Computed values

Within DFT-r2SCAN, 1T-silicon ditelluride is found to have a DOS within ~0.4 eV of EF of 0.387 states/eV per atom.
Within DFT-r2SCAN, AlRu6Zr5 (Immm) is found to have a DOS within ~0.4 eV of EF of 0.262 states/eV per atom.
Within DFT-HSE06, the neutral nitrogen self-interstitial (N_i) in Al4Ti8C3N (P2/m) (32 atoms per supercell) is found to have a DOS within ~0.4 eV of EF of 0.274 states/eV per atom.
Substitutional nitrogen on the oxygen site (NO) in Al2Zr3O (P4132) (1 of 4 replaced) was studied in DFT-r2SCAN, where its DOS within ~0.4 eV of EF equals 0.553 states/eV per atom.
Within DFT-r2SCAN, Ta2HfSi2 (P4/mbm) is found to have a DOS within ~0.4 eV of EF of 0.255 states/eV per atom.
Substitutional copper on the germanium site (CuGe) in Ti5Ge3 (P63/mcm) (1 of 12 replaced) was studied in DFT (LDA), where its DOS within ~0.4 eV of EF equals 0.828 states/eV per atom.
Within WC, a neutral Cr interstitial in Ba2ZrCrO6 (I4/mmm) (30-atom cell) is found to have a DOS within ~0.4 eV of EF of 0.250 states/eV per atom, a degree of spin polarisation around EF of 98.10 %, a net spin magnetic moment per cell of 12 μ_B and a maximum local spin moment of 3.358 μ_B.
Within optB88-vdW, Cr8WTa3 (P3m1) is found to have a DOS within ~0.4 eV of EF of 1.146 states/eV per atom.
MoVB2 (Pmc21) was studied in optB88-vdW, where its DOS within ~0.4 eV of EF equals 0.480 states/eV per atom.
Within HSE12, Sn4C2PSe (Amm2) is found to have a DOS within ~0.4 eV of EF of 0.149 states/eV per atom.
Ag substituting for Au (16-fold site) in Au6Cu7 (R-3m) (1 in 24) was studied in r²SCAN+SOC, where its DOS within ~0.4 eV of EF equals 0.302 states/eV per atom.
Within MVS, a neutral tin monovacancy (VSn) (next to 6 Sn and 6 Ti) in TiNbCSn (P-6m2) (32 atoms per supercell) is found to have a DOS within ~0.4 eV of EF of 0.563 states/eV per atom.
Within r²SCAN+rVV10, substitutional tantalum on the titanium site (TaTi) (site 1 of 2) in MoTi2C3 (Pnma) (1 of 16 replaced) is found to have a DOS within ~0.4 eV of EF of 0.328 states/eV per atom.
CrCaF6 (R-3) was studied in DFT-PBEsol, where its DOS within ~0.4 eV of EF equals 0.513 states/eV per atom, its degree of spin polarisation around EF equals 100 % and its maximum local spin moment equals 1.687 μ_B.
Within DFT-r2SCAN, Al2CoHf (P4/mmm) is found to have a DOS within ~0.4 eV of EF of 0.507 states/eV per atom, a degree of spin polarisation around EF of -14.70 % and a maximum local spin moment of 0.856 μ_B.
Within BLYP, a neutral Y-on-La antisite (site 3 of 3) in La7YCo3 (P3) (33-atom cell) is found to have a DOS within ~0.4 eV of EF of 1.195 states/eV per atom.
Substitutional titanium on the zirconium site (TiZr) (next to 3 Ir and 4 P) in IrZr2P (P-1) (1 of 16 replaced) was studied in DFT-HSE06, where its DOS within ~0.4 eV of EF equals 0.487 states/eV per atom.
Neutral selenium on the molybdenum site (SeMo) (site 1 of 3) in Mo3NbS2Se6 (Cm) (24 atoms per supercell) was studied in r²SCAN+rVV10, where its DOS within ~0.4 eV of EF equals 0.413 states/eV per atom.
Zn substituting for Pt in Mg6Rh2Pt (P-3m1) (1 in 4) was studied in r²SCAN+SOC, where its DOS within ~0.4 eV of EF equals 0.361 states/eV per atom.
Within DFT-HSE06, a neutral Si vacancy (site 3 of 10) in GeSi13C2 (Cm) (32-atom cell) is found to have a DOS within ~0.4 eV of EF of 0.093 states/eV per atom.
Within rMS-RPBEl, Ag3AuGeSb3 (P4/mmm) is found to have a DOS within ~0.4 eV of EF of 0.484 states/eV per atom.
Within OFR2, ordered LaPd2Ga0.5Al1.5 (C222) is found to have a DOS within ~0.4 eV of EF of 0.654 states/eV per atom.
A neutral Au vacancy (site 2 of 3) in Zr4Au3In (P4/mmm) (32-atom cell) was studied in DFT-PBEsol, where its DOS within ~0.4 eV of EF equals 0.956 states/eV per atom.
Neutral oxygen at an interstitial site (O_i) in Bi2La7SbN2 (I4/mmm) (24 atoms per supercell) was studied in DFT-r2SCAN, where its DOS within ~0.4 eV of EF equals 0.641 states/eV per atom.